Simulation summary

* am-InGaZnO$_4$, O atom (bonded to 2 Ga and 1 Zn at 1.85 to 1.96 Å), defect-free, melt-quenched sample 5: LAK on r2SCAN geometries (remark: such values missed their lab check; a learned potential made the glass) ¹⁷O NMR quadrupolar coupling parameter C_Q 5.53 MHz